Computed values

gas-phase reaction Ti(NMe2)3(dmp) → Ti(NMe2)3 + dmp, dmp: 3-dimethylaminopropyl by PBE0-D3(BJ) => length of the Ti-C bond to the dissociating ligand before dissociation 2.134 Å, length of the Ti-N bond to the dissociating ligand before dissociation 2.515 Å, sum of Wiberg-Mayer bond orders to the leaving ligand 0.97, Σq_Bader over the atoms of the leaving ligand, reactant state -0.48 e, electronic dissociation energy to unrelaxed fragments 375 kJ mol⁻¹
gas-phase reaction Ti(CF3)Cl3 → TiCl3 + CF3 by PBE0-D3(BJ) => length of the Ti-C bond to the dissociating ligand before dissociation 2.132 Å, sum of Wiberg-Mayer bond orders to the leaving ligand 0.74, relaxed force constant of the breaking bond 190 N/m, Σq_Bader over the atoms of the leaving ligand, reactant state -0.46 e, electronic dissociation energy to unrelaxed fragments 212 kJ mol⁻¹
gas-phase reaction Ti(nPr)(OMe)3 → Ti(OMe)3 + nPr by PBE0-D3(BJ) => length of the Ti-C bond to the dissociating ligand before dissociation 2.081 Å, sum of Wiberg-Mayer bond orders to the leaving ligand 0.85, relaxed force constant of the breaking bond 191 N/m, Σq_Bader over the atoms of the leaving ligand, reactant state -0.44 e, electronic dissociation energy to unrelaxed fragments 280 kJ mol⁻¹